Relaxed structures from a DFT study of interstitial H near the interface of Al2O3 on cation-terminated In0.5Ga0.5As(001)

They can include metastable forms and reference structures, such as a clean host or a free molecule. Learned potentials proposed many of the starting structures, and made any amorphous part.

A periodic cell (Al58As48Ga28H3In28O98, charge -1), relaxed in r2SCAN:
263
Lattice="11.849 0 0 0 11.7451 0 0.4268 0.5867 31.418" pbc="T T T"
In 6.539 5.615 0.021
In 0.46 0.112 0.057
Ga 9.104 3.128 0.097
O 7.881 10.594 0.122
Ga 2.671 3.292 0.231
In 11.441 6.594 0.268
In 6.136 0.058 0.449
Ga 8.977 9.268 0.838
Ga 2.911 9.169 0.859
As 4.396 4.715 1.495
As 7.659 1.801 1.647
As 10.27 4.699 1.653
As 7.546 7.455 1.735
As 1.692 1.654 1.817
As 1.559 7.454 1.815
As 10.557 10.764 1.873
As 4.436 10.618 2.002
In 0.059 3.199 3.117
In 5.932 3.248 3.072
Ga 9.03 0.347 3.211
Ga 3.115 6.055 3.165
Ga 8.894 6.058 3.237
In 6.008 8.941 3.277
In 0.086 9.094 3.307
Ga 3.014 0.329 3.39
As 1.708 4.611 4.614
As 7.653 10.515 4.602
As 4.476 1.772 4.707
As 10.322 1.811 4.696
As 7.532 4.606 4.677
As 10.31 7.545 4.664
As 4.343 7.551 4.702
As 1.695 10.519 4.777
In 6.05 0.207 6.119
Ga 3.051 3.19 6.147
In 0.11 6.092 6.105
Ga 8.965 9.046 6.12
In 11.896 0.279 6.154
Ga 8.934 3.196 6.166
In 5.98 6.103 6.161
Ga 3.031 9.028 6.2
As 1.683 1.723 7.602
As 7.611 1.689 7.617
As 4.396 4.636 7.631
As 10.339 4.647 7.589
As 1.659 7.559 7.63
As 7.586 7.597 7.591
As 4.439 10.485 7.588
As 10.317 10.508 7.596
Ga 3.056 0.209 9.019
Ga 8.978 6.127 9.037
Ga 8.971 0.221 9.088
In 6.009 3.157 9.088
In 11.921 3.175 9.089
Ga 3.031 6.093 9.091
In 5.986 9.022 9.112
In 11.886 9.027 9.089
As 4.412 1.642 10.49
As 7.639 4.653 10.506
As 1.663 10.518 10.486
As 7.597 10.498 10.547
As 10.347 1.676 10.556
As 1.654 4.656 10.55
As 4.406 7.521 10.566
As 10.311 7.537 10.56
Ga 3.053 3.134 11.917
Ga 2.951 8.992 11.942
In 6.042 0.261 12.018
Ga 8.998 3.198 11.995
In 6.022 6.03 12.046
Ga 8.925 8.994 12.008
In 11.945 11.941 12.043
In 11.952 6.131 12.088
As 4.375 10.455 13.326
As 1.666 1.76 13.441
As 4.383 4.534 13.401
As 7.652 1.762 13.473
As 10.37 4.605 13.536
As 7.605 7.524 13.547
As 1.698 7.592 13.534
As 10.292 10.45 13.451
Ga 3.061 11.956 14.741
Ga 9.05 0.285 14.891
In 5.932 3.122 14.937
In 6.035 9.174 14.858
Ga 9.007 6.037 15.039
Ga 3.462 6.316 14.964
In 11.788 8.925 14.961
In 11.965 3.168 15.09
As 1.982 4.627 16.249
As 1.495 10.702 16.163
As 4.509 1.391 16.329
As 7.545 10.759 16.298
As 10.392 1.574 16.517
As 7.596 4.506 16.473
As 10.403 7.393 16.643
As 4.762 8.108 16.87
Ga 2.702 9.143 17.499
Ga 8.832 9.12 17.548
Ga 3.105 2.88 17.598
In 6.546 6.443 17.835
H 5.396 9.159 17.81
Ga 8.86 2.82 17.964
In 0.665 6.006 17.965
In 0.467 0.474 18.064
O 1.462 7.916 18.195
In 6.104 0.359 18.288
O 7.566 8.115 18.518
O 1.625 2.17 18.576
O 7.854 1.506 18.926
O 4.364 3.338 18.929
H 9.606 3.728 18.982
O 2.657 10.045 19.155
O 8.735 10.244 19.157
O 3.436 6.048 19.514
O 4.322 0.701 19.602
O 0.727 4.745 19.709
Al 1.163 8.699 19.73
O 5.726 10.266 19.723
Al 4.631 4.849 19.766
O 6.136 5.826 19.82
Al 7.246 9.335 19.794
O 11.379 9.379 19.842
Al 1.169 3.056 20.03
O 11.675 11.811 19.991
Al 10.178 10.737 20.143
Al 3.977 10.782 20.127
Al 4.391 2.265 20.551
O 11.986 7.205 20.614
Al 8.042 1.52 20.742
O 11.504 2.584 20.8
O 6.302 2.228 20.893
Al 3.185 6.84 21.001
O 2.39 8.36 20.988
O 9.612 0.581 21.131
O 2.614 2.999 21.056
Al 0.522 5.64 21.204
O 7.216 8.259 21.242
O 4.792 4.054 21.366
Al 6.25 6.738 21.372
Al 10.979 8.479 21.418
O 8.592 3.159 21.485
O 9.565 9.709 21.516
Al 11.457 0.924 21.636
O 3.235 10.675 21.836
Al 10.329 3.365 21.91
Al 6.735 3.726 21.895
O 7.377 11.952 21.907
O 2.182 5.695 21.977
O 4.615 6.956 22.016
O 4.326 1.279 22.171
O 10.993 5.01 22.16
O 1.281 0.979 22.39
Al 3.111 4.115 22.419
O 6.979 5.468 22.372
O 9.895 7.48 22.484
Al 8.475 8.63 22.546
O 0.382 9.182 22.519
Al 2.212 9.302 22.483
Al 6.014 1.126 22.58
Al 2.911 0.425 22.812
Al 9.015 11.499 22.792
O 10.894 11.528 23.08
O 11.04 2.394 23.229
O 6.552 2.732 23.347
Al 10.322 6.085 23.458
O 1.638 3.793 23.599
O 4.19 4.78 23.695
O 2.913 8.138 23.659
O 8.541 10.017 23.737
Al 1.075 2.113 23.787
Al 3.835 6.59 23.804
O 8.855 1.199 23.93
O 7.617 7.717 23.869
Al 11.863 10.315 23.851
Al 7.336 6.007 24.045
O 1.836 10.379 24.116
O 9.012 5.21 24.231
O 6.184 0.49 24.358
O 2.828 1.339 24.356
O 11.787 6.404 24.422
Al 7.353 1.803 24.585
Al 1.212 5.142 24.723
O 5.29 6.818 24.767
Al 10.341 1.683 24.859
Al 2.43 9.014 25.12
Al 8.184 8.963 25.136
O 12.119 1.469 25.215
Al 5.079 4.698 25.237
O 6.848 4.812 25.247
O 11.051 9.583 25.235
O 2.658 5.964 25.261
O 6.363 9.562 25.416
O 9.499 7.595 25.57
Al 8.577 4.151 25.699
Al 11.429 7.8 25.707
O 10.264 3.361 25.768
Al 6.092 11.252 25.832
Al 3.725 1.496 25.875
Al 5.413 8.172 25.915
O 4.665 3.057 25.958
O 7.851 2.535 26.06
O 1.269 8.332 26.227
O 3.751 8.779 26.245
O 9.774 0.506 26.252
O 1.056 4.322 26.3
O 4.592 11.827 26.53
O 8.611 9.715 26.724
Al 10.305 10.521 26.699
Al 0.767 1.062 26.825
O 4.563 5.376 26.914
Al 2.648 5.119 27.013
O 11.171 6.572 27.041
O 2.42 1.508 27.114
Al 11.441 3.671 27.076
Al 9.408 6.657 27.057
O 6.598 7.482 27.093
O 12.122 11.189 27.059
O 6.965 12.062 27.191
Al 8.484 1.278 27.344
O 8.763 5.042 27.251
Al 2.623 8.104 27.609
Al 4.886 3.676 27.727
O 11.572 2.075 27.857
O 1.946 6.458 27.987
Al 5.627 6.337 28.136
Al 7.652 8.835 28.052
O 3.13 3.821 28.201
O 10.848 9.453 28.205
Al 5.437 12.118 28.343
Al 12.134 6.205 28.441
O 4.189 7.564 28.42
O 4.937 2.102 28.458
O 8.839 2.659 28.527
O 6.302 4.616 28.47
O 8.889 7.46 28.473
O 6.084 9.711 28.464
Al 12.232 10.425 28.615
Al 8.046 4.215 28.712
O 11.766 4.496 28.678
O 1.979 9.534 28.693
Al 3.104 1.966 28.751
O 9.252 12.04 28.796
O 3.735 11.91 29.139
Al 10.564 1.419 29.209
Al 5.213 8.566 29.445
Al 10.019 8.474 29.459
O 8.465 9.499 29.53
O 11.457 7.183 29.672
O 11.755 11.777 29.712
O 6.207 7.113 29.753
Al 3.045 10.484 29.764
Al 8.089 11.159 29.778
O 6.539 12.04 29.819
O 1.732 2.13 29.902
Al 0.649 3.533 30.01
O 8.346 4.74 30.427
O 10.903 2.674 30.558
O 4.192 9.386 30.588
H 4.127 3.22 30.673
O 1.503 4.645 31.057
O 10.476 8.804 31.18
O 2.147 10.784 31.243

A periodic cell (Al58As48Ga28H3In28O98, charge -1), relaxed in r2SCAN:
263
Lattice="11.849 0 0 0 11.7451 0 0.4268 0.5867 31.418" pbc="T T T"
In 6.541 5.656 0.025
In 0.493 0.121 0.093
Ga 9.101 3.145 0.089
O 7.895 10.621 0.149
Ga 2.692 3.315 0.243
In 11.438 6.635 0.282
In 6.145 0.089 0.468
Ga 2.935 9.181 0.879
Ga 8.99 9.3 0.866
As 4.418 4.748 1.506
As 10.285 4.715 1.645
As 7.681 1.825 1.658
As 7.566 7.476 1.747
As 1.727 1.677 1.834
As 1.579 7.468 1.826
As 10.583 10.786 1.89
As 4.458 10.635 2.016
In 0.088 3.231 3.109
In 5.963 3.284 3.075
Ga 9.063 0.379 3.222
Ga 3.147 6.084 3.181
Ga 8.925 6.077 3.234
In 6.041 8.969 3.286
In 0.125 9.12 3.318
Ga 3.05 0.355 3.401
As 1.744 4.63 4.613
As 7.696 10.537 4.602
As 4.518 1.798 4.705
As 10.365 1.841 4.7
As 7.574 4.632 4.682
As 4.385 7.586 4.719
As 10.348 7.564 4.656
As 1.737 10.546 4.785
In 6.101 0.239 6.108
Ga 3.096 3.216 6.142
In 0.156 6.121 6.095
Ga 9.017 9.069 6.112
In 0.097 0.313 6.158
Ga 8.981 3.226 6.169
In 6.035 6.138 6.165
Ga 3.085 9.077 6.216
As 7.658 1.714 7.606
As 1.74 1.752 7.606
As 4.448 4.659 7.616
As 10.398 4.673 7.585
As 1.714 7.584 7.611
As 7.654 7.624 7.594
As 4.499 10.544 7.602
As 10.369 10.53 7.582
Ga 3.126 0.274 9.049
Ga 9.045 6.147 9.039
Ga 9.025 0.245 9.066
In 0.129 3.201 9.09
In 6.06 3.185 9.073
Ga 3.093 6.126 9.064
In 6.061 9.068 9.1
In 11.953 9.057 9.064
As 4.476 1.727 10.542
As 10.394 1.696 10.527
As 1.729 4.694 10.532
As 7.692 4.668 10.483
As 4.484 7.54 10.527
As 10.4 7.562 10.546
As 1.751 10.524 10.457
As 7.67 10.534 10.539
Ga 3.085 9.031 11.911
In 0.183 0.223 11.968
In 6.123 0.298 12.025
Ga 3.109 3.235 11.974
Ga 9.04 3.207 11.969
In 6.115 6.089 12.017
Ga 9.009 9.021 11.984
In 12.011 6.125 12.073
As 4.455 10.484 13.305
As 1.725 1.781 13.382
As 10.426 10.462 13.372
As 7.697 1.816 13.477
As 4.526 4.62 13.479
As 10.42 4.603 13.49
As 1.782 7.625 13.501
As 7.688 7.552 13.499
Ga 3.175 0.299 14.695
In 6.04 9.111 14.848
Ga 9.105 11.989 14.787
Ga 3.203 6.137 14.913
In 11.992 3.124 15.01
Ga 9.043 6.032 14.973
In 11.872 8.963 14.955
In 5.997 3.105 15.084
As 1.642 10.698 16.093
As 7.555 10.747 16.136
As 1.937 4.569 16.317
As 4.598 1.298 16.382
As 10.458 1.547 16.44
As 7.706 4.575 16.494
As 10.456 7.382 16.536
As 4.533 7.636 16.466
Ga 8.872 9.144 17.29
Ga 2.738 9.05 17.446
Ga 3.157 2.772 17.599
In 6.545 6.506 17.81
In 0.563 0.451 17.972
Ga 9.145 2.981 17.973
In 0.557 5.976 17.99
O 1.452 7.853 18.151
O 1.594 2.203 18.529
O 7.709 8.128 18.461
In 6.345 11.917 18.523
H 10.058 4.022 18.707
O 4.334 3.305 18.948
O 9.058 10.238 18.867
O 8.198 1.776 18.961
O 2.376 10.026 19.073
O 3.425 6.054 19.522
H 4.84 8.886 19.534
O 3.967 0.668 19.712
O 0.72 4.711 19.712
Al 1.176 8.705 19.663
Al 4.599 4.824 19.756
O 6.1 5.821 19.774
Al 8.009 9.113 19.894
O 5.037 9.744 19.919
O 11.725 11.886 19.911
Al 1.141 3.022 20.026
O 11.467 9.428 19.973
Al 10.292 10.784 20.038
Al 3.602 10.779 20.144
O 11.896 7.133 20.531
Al 4.313 2.201 20.552
Al 8.072 1.555 20.71
O 11.47 2.582 20.838
O 6.277 2.195 20.877
Al 3.145 6.832 21.011
O 2.31 8.336 20.994
O 9.624 0.473 21.11
O 2.571 2.991 21.078
Al 0.488 5.607 21.197
O 7.237 8.13 21.204
O 9.325 9.454 21.169
Al 6.192 6.695 21.343
O 4.766 4.044 21.367
Al 10.961 8.395 21.386
O 8.587 3.151 21.533
Al 11.456 0.899 21.602
Al 6.686 3.706 21.887
O 2.98 10.689 21.864
O 7.403 11.994 21.936
Al 10.311 3.366 21.96
O 2.139 5.687 21.98
O 4.575 6.938 22.024
O 4.306 1.262 22.226
O 10.975 5.009 22.193
O 1.223 1.016 22.419
Al 3.078 4.109 22.423
O 6.934 5.45 22.37
O 9.882 7.467 22.517
Al 8.422 8.536 22.549
Al 2.094 9.262 22.511
Al 6.002 1.125 22.574
O 12.122 9.074 22.587
Al 2.85 0.454 22.819
Al 8.983 11.564 22.823
O 10.865 11.455 23.01
O 10.996 2.416 23.298
O 6.526 2.728 23.35
Al 10.3 6.072 23.499
O 1.609 3.797 23.625
O 8.595 9.972 23.64
O 4.156 4.774 23.704
O 2.864 8.118 23.666
Al 1.015 2.129 23.815
Al 3.812 6.586 23.806
O 7.588 7.706 23.896
Al 11.79 10.267 23.875
O 8.852 1.201 23.981
Al 7.276 5.994 24.049
O 1.735 10.327 24.159
O 8.969 5.21 24.251
O 6.19 0.483 24.372
O 2.773 1.325 24.386
O 11.759 6.396 24.465
Al 7.329 1.814 24.593
Al 1.191 5.142 24.748
O 5.274 6.823 24.757
Al 10.307 1.733 24.935
Al 2.389 8.988 25.136
Al 8.198 8.976 25.122
Al 5.035 4.683 25.249
O 12.079 1.48 25.254
O 6.801 4.805 25.26
O 2.639 5.964 25.281
O 10.995 9.587 25.284
O 6.368 9.575 25.4
O 9.476 7.594 25.583
Al 8.533 4.17 25.729
Al 11.399 7.797 25.74
O 10.234 3.395 25.831
Al 3.697 1.486 25.887
Al 5.404 8.185 25.896
Al 6.087 11.261 25.851
O 4.629 3.052 25.976
O 7.831 2.544 26.065
O 3.731 8.765 26.244
O 9.752 0.532 26.302
O 1.038 4.323 26.329
O 1.237 8.323 26.264
O 4.582 11.829 26.543
O 8.59 9.736 26.718
Al 10.283 10.542 26.734
Al 0.754 1.064 26.848
O 4.536 5.378 26.923
Al 2.627 5.12 27.035
O 2.405 1.503 27.139
Al 11.431 3.682 27.121
O 11.134 6.57 27.074
Al 9.37 6.669 27.077
O 6.567 7.5 27.098
O 12.103 11.195 27.087
O 6.956 12.07 27.218
O 8.697 5.072 27.273
Al 8.458 1.312 27.386
Al 2.609 8.1 27.626
Al 4.861 3.68 27.748
O 11.565 2.079 27.892
O 1.925 6.458 28.012
Al 5.596 6.354 28.143
Al 7.623 8.863 28.051
O 3.108 3.82 28.224
O 10.823 9.47 28.229
O 4.167 7.569 28.445
Al 5.43 12.114 28.363
O 4.927 2.104 28.476
O 8.741 2.69 28.549
O 6.252 4.64 28.507
Al 12.112 6.216 28.466
O 8.859 7.489 28.485
O 6.047 9.737 28.45
Al 12.229 10.413 28.631
Al 7.993 4.246 28.738
O 11.756 4.506 28.716
O 1.972 9.531 28.715
Al 3.096 1.962 28.769
O 9.26 12.076 28.842
O 3.725 11.911 29.157
Al 10.62 1.38 29.257
Al 5.201 8.584 29.446
Al 9.989 8.494 29.475
O 8.435 9.528 29.533
O 11.434 7.202 29.69
O 11.783 11.759 29.746
O 6.206 7.144 29.754
Al 3.038 10.486 29.784
Al 8.093 11.188 29.809
O 6.532 12.045 29.844
O 1.731 2.131 29.927
Al 0.656 3.541 30.038
O 8.334 4.777 30.444
O 10.906 2.674 30.574
O 4.196 9.398 30.604
H 4.147 3.247 30.684
O 1.516 4.651 31.08
O 10.467 8.837 31.187
O 2.158 10.787 31.272

A periodic cell (Al58As48Ga28H3In28O98, net moment 1 μB), relaxed in r2SCAN:
263
Lattice="11.849 0 0 0 11.7451 0 0.4268 0.5867 31.418" pbc="T T T"
In 6.524 5.656 0.018
In 0.483 0.125 0.073
Ga 9.097 3.156 0.103
O 7.886 10.61 0.151
Ga 2.681 3.327 0.252
In 11.441 6.619 0.283
In 6.142 0.077 0.482
Ga 2.916 9.174 0.854
Ga 8.986 9.289 0.866
As 4.407 4.748 1.518
As 7.671 1.824 1.666
As 10.274 4.718 1.663
As 7.55 7.473 1.75
As 1.71 1.673 1.831
As 1.568 7.47 1.832
As 10.573 10.786 1.89
As 4.434 10.624 2.01
In 0.07 3.219 3.122
In 5.949 3.278 3.086
Ga 9.048 0.371 3.229
Ga 3.13 6.082 3.192
Ga 8.903 6.077 3.247
In 6.018 8.963 3.29
In 0.107 9.119 3.323
Ga 3.028 0.343 3.404
As 1.724 4.624 4.627
As 7.668 10.534 4.617
As 4.494 1.791 4.715
As 10.342 1.833 4.719
As 7.552 4.627 4.702
As 4.367 7.578 4.737
As 10.325 7.567 4.671
As 1.716 10.538 4.805
In 6.07 0.234 6.129
In 0.129 6.113 6.104
Ga 8.987 9.066 6.129
In 11.918 0.301 6.175
Ga 3.072 3.204 6.157
Ga 8.956 3.219 6.189
In 6.009 6.128 6.187
Ga 3.06 9.059 6.236
As 1.711 1.741 7.63
As 7.63 1.707 7.639
As 4.42 4.647 7.645
As 10.373 4.672 7.607
As 1.684 7.565 7.641
As 7.625 7.62 7.621
As 4.466 10.532 7.629
As 10.336 10.527 7.612
Ga 3.076 0.243 9.072
Ga 8.993 0.24 9.104
In 6.028 3.176 9.105
In 11.95 3.197 9.106
Ga 3.056 6.099 9.1
Ga 9.018 6.144 9.06
In 11.918 9.043 9.082
In 6.034 9.065 9.129
As 7.669 4.668 10.515
As 1.685 10.515 10.51
As 4.441 1.685 10.557
As 10.371 1.7 10.565
As 1.696 4.657 10.59
As 4.432 7.547 10.552
As 10.367 7.561 10.586
As 7.643 10.523 10.594
Ga 3.014 9.007 11.95
Ga 3.063 3.142 12.001
Ga 9.023 3.214 11.999
In 6.085 6.111 12.011
Ga 8.995 9.022 12.042
In 11.963 11.957 12.032
In 6.071 0.277 12.066
In 11.976 6.121 12.102
As 4.502 4.575 13.415
As 4.391 10.459 13.354
As 1.704 1.691 13.492
As 7.666 1.81 13.498
As 10.389 4.612 13.545
As 7.644 7.562 13.539
As 10.366 10.474 13.496
As 1.711 7.627 13.569
Ga 3.153 6.036 14.829
Ga 3.109 11.91 14.842
In 5.949 9.065 14.881
Ga 9.006 12.001 14.878
In 11.971 3.123 15.044
In 6.007 3.174 15.044
Ga 9.038 6.087 15.015
In 11.867 9.018 15.099
As 7.392 10.762 16.238
As 1.932 4.546 16.333
As 4.576 1.403 16.36
As 4.547 7.41 16.375
As 1.723 10.576 16.423
As 10.394 1.546 16.494
As 7.705 4.562 16.526
As 10.324 7.507 16.608
Ga 8.739 9.191 17.424
Ga 2.882 8.727 17.53
Ga 3.125 2.819 17.615
In 0.281 5.76 17.941
In 6.577 6.496 17.861
In 0.432 0.474 18.039
Ga 8.938 2.855 17.997
O 1.429 7.779 18.19
In 6.213 0.379 18.298
O 7.512 8.225 18.541
O 1.632 2.128 18.591
H 4.831 9.267 18.77
O 7.891 1.569 18.948
O 8.873 10.346 18.943
O 4.35 3.289 18.959
H 9.746 3.724 19
O 3.924 9.517 19.01
O 3.469 6.038 19.48
O 4.375 0.647 19.601
Al 0.82 8.255 19.717
O 0.78 4.658 19.799
Al 4.629 4.815 19.758
O 6.142 5.78 19.806
O 11.291 9.281 19.887
O 6.143 10.45 19.9
Al 7.595 9.374 19.952
O 11.708 11.73 19.983
Al 1.187 2.975 20.075
Al 10.182 10.725 20.079
Al 4.382 10.782 20.296
Al 4.393 2.213 20.568
O 11.764 7.046 20.678
Al 8.03 1.515 20.763
O 11.496 2.514 20.821
O 2.218 8.332 20.813
O 6.283 2.212 20.925
Al 3.136 6.839 20.939
O 9.591 0.513 21.098
O 2.632 2.908 21.103
Al 0.482 5.524 21.272
O 7.135 8.18 21.278
O 9.251 9.538 21.253
O 4.775 4.037 21.374
Al 6.188 6.691 21.358
Al 10.816 8.417 21.444
O 8.583 3.128 21.517
Al 11.452 0.852 21.619
O 3.263 10.572 21.755
Al 10.318 3.304 21.942
Al 6.708 3.718 21.923
O 2.163 5.689 21.964
O 4.549 6.956 21.973
O 7.388 12.001 21.991
O 4.332 1.129 22.169
O 10.942 4.952 22.232
O 1.267 0.902 22.398
Al 3.099 4.098 22.414
O 6.923 5.461 22.404
Al 2.123 9.248 22.354
O 12.129 9.11 22.499
Al 6.003 1.129 22.647
O 9.802 7.47 22.554
Al 8.348 8.571 22.578
Al 8.974 11.552 22.842
Al 2.883 12.048 22.838
O 10.844 11.434 22.986
O 11.037 2.335 23.249
O 6.524 2.738 23.385
Al 10.266 6.064 23.508
O 1.614 3.773 23.585
O 2.836 8.104 23.551
O 4.168 4.763 23.69
O 8.567 9.994 23.689
Al 1.077 2.072 23.781
Al 3.798 6.575 23.771
Al 11.832 10.283 23.819
O 7.569 7.726 23.949
O 8.862 1.219 23.984
O 1.832 10.375 23.987
Al 7.235 6.021 24.09
O 8.939 5.229 24.272
O 6.189 0.504 24.411
O 2.825 1.295 24.352
O 11.76 6.392 24.424
Al 7.347 1.823 24.629
Al 1.191 5.13 24.717
O 5.275 6.829 24.71
Al 10.338 1.729 24.922
Al 2.425 8.998 25.024
Al 8.204 8.986 25.15
O 12.117 1.463 25.227
Al 5.035 4.659 25.238
O 2.637 5.973 25.228
O 11.049 9.611 25.236
O 6.793 4.804 25.285
O 6.379 9.594 25.415
O 9.513 7.618 25.574
Al 8.545 4.179 25.732
Al 11.425 7.81 25.701
O 10.261 3.402 25.787
Al 3.708 1.477 25.887
Al 5.426 8.185 25.866
Al 6.094 11.264 25.885
O 4.633 3.042 25.969
O 7.85 2.558 26.093
O 3.749 8.784 26.146
O 1.272 8.358 26.166
O 9.774 0.539 26.292
O 1.054 4.329 26.302
O 4.585 11.829 26.564
O 8.62 9.749 26.726
Al 10.316 10.549 26.716
Al 0.758 1.082 26.847
O 4.539 5.384 26.893
Al 2.635 5.135 27.013
O 11.174 6.595 27.049
O 2.412 1.518 27.13
Al 11.44 3.704 27.102
Al 9.409 6.683 27.067
O 6.603 7.497 27.059
O 12.119 11.207 27.068
O 6.964 12.09 27.229
O 8.749 5.077 27.271
Al 8.48 1.309 27.391
Al 2.627 8.14 27.552
Al 4.87 3.692 27.738
O 11.565 2.102 27.87
O 1.943 6.499 27.958
Al 5.621 6.361 28.104
Al 7.653 8.866 28.053
O 3.117 3.843 28.209
O 10.85 9.476 28.217
O 4.194 7.608 28.356
O 6.083 9.734 28.449
Al 5.435 12.143 28.38
O 4.931 2.126 28.481
O 6.283 4.643 28.462
Al 12.141 6.242 28.452
O 8.886 7.494 28.476
O 8.816 2.698 28.55
Al 0.39 10.441 28.623
Al 8.025 4.248 28.731
O 11.783 4.53 28.693
O 1.99 9.557 28.66
Al 3.097 1.985 28.768
O 9.255 12.08 28.839
Al 10.587 1.434 29.24
O 3.73 11.933 29.164
Al 5.205 8.586 29.419
Al 10.016 8.503 29.472
O 8.462 9.53 29.534
O 6.188 7.13 29.731
O 11.461 7.215 29.683
O 11.774 11.796 29.721
Al 3.042 10.493 29.759
Al 8.093 11.186 29.81
O 1.73 2.156 29.918
O 6.535 12.052 29.851
Al 0.655 3.565 30.034
O 8.33 4.775 30.442
O 10.907 2.706 30.571
O 4.187 9.389 30.576
H 4.132 3.264 30.685
O 1.511 4.676 31.08
O 10.472 8.827 31.193
O 2.139 10.777 31.239
